{"formula": "Hf2Si2PI", "sg": "P4mm", "case": "neutral I vacancy, 24-atom cell", "xc": "DFT-PBE", "mean radial displacement of the defect's first coordination shell (positive outward) [Å]": -0.057, "largest atomic shift in the host crystal [Å]": 0.067}
{"formula": "tetragonal SrSnP", "sg": "P4/nmm, No. 129", "case": "neutral native tin interstitial (Sn_i), 24-atom cell", "xc": "DFT-PBEsol", "largest atomic shift in the host crystal [Å]": 1.263}
{"formula": "diamond-cubic Ge", "sg": "Fd-3m", "case": "As substituting for Ge, 3.12% As", "xc": "DFT (r2SCAN)", "lattice constant a [Å]": 5.692, "mean distance between the dopant and its 4 nearest neighbours [Å]": 2.513, "per-atom volume change ΔV/V0 [%]": 0.946}
{"formula": "rhombohedral TiNbC2 (11-20)", "sg": "R-3m, No. 166", "case": "7.7 Å film", "xc": "PET-MAD-S 1.6 (machine-learned potential)", "surface formation energy [J/m^2]": 3.75}
{"formula": "orthorhombic TiNbO4 (100)", "sg": "Cmmm, No. 65", "case": "6.6 Å film", "xc": "DFT-PBEsol", "work function φ [eV]": 4.70}
{"formula": "trigonal ordered Ga0.5In0.5Sb (11-20)", "sg": "P3m1, No. 156", "case": "9.1 Å film", "xc": "HSEsol", "theoretical band gap [eV]": 1.44, "experiment": "bulk Ga0.5In0.5Sb (alloy, F-43m): band gap 0.34 eV"}
{"formula": "ZnInAlO4", "sg": "R3m", "case": "(11-20) surface, 8.2 Å film", "xc": "PBE+D3(BJ)", "ionization potential [eV]": 6.05}
{"formula": "PtCdPb", "case": "(110) film, about 9 Å thick, with Ag for the outermost Cd", "xc": "DFT-PBE", "work function φ [eV]": 4.38}
{"formula": "tetragonal ZnAl2O4", "sg": "I41/amd, No. 141", "case": "aluminum-site lead (PbAl), 1 in 8", "xc": "DFT-PBE", "lattice constant a [Å]": 5.918, "lattice parameter c [Å]": 8.333, "mean distance between the dopant and its 6 nearest neighbours [Å]": 2.273, "per-atom volume change ΔV/V0 [%]": 6.648}
{"formula": "epsilon-Cu3Sn (100)", "sg": "Pmmn, No. 59", "case": "4.3 Å film", "xc": "r2SCAN+rVV10", "work function φ [eV]": 4.65}
{"formula": "WC-type NbN (11-20)", "case": "8.9 Å film", "xc": "vdW-DF", "work function φ [eV]": 3.75, "experiment": "NbN (phase not stated): work function 3.92 eV"}
{"formula": "orthorhombic Cs2PbO3", "sg": "Cmcm, No. 63", "case": "neutral oxygen vacancy (VO) (3-fold site), 36-atom cell, from the pure elements", "xc": "DFT (LDA)", "remark": "doubtful: it includes the strain energy of another functional's geometry", "defect formation enthalpy ΔHf [eV]": 1.51}
{"formula": "PdAsSe", "case": "film with its surfaces parallel to the (110) planes, about 9 Å thick", "xc": "DFT-PBEsol", "near-Fermi-level density of states (DOS, window half-width ≈ 0.2 eV) [states/eV per atom]": 0.437}
{"formula": "orthorhombic InBAl2Sb3P", "sg": "Amm2, No. 38", "xc": "DFT-PBEsol", "mean atomic volume [Å3/atom]": 24.9}
{"formula": "WMo2C3", "sg": "P-6m2", "case": "neutral N interstitial, 24-atom cell", "xc": "DFT (r2SCAN)", "near-Fermi-level density of states (DOS, window half-width ≈ 0.4 eV) [states/eV per atom]": 0.175}
{"formula": "tetragonal RhPb2 (101)", "sg": "I4/mcm, No. 140", "case": "8.8 Å film", "xc": "RPBE", "remark": "doubtful: it includes the strain energy of another functional's geometry", "surface formation energy [J/m^2]": 0.38}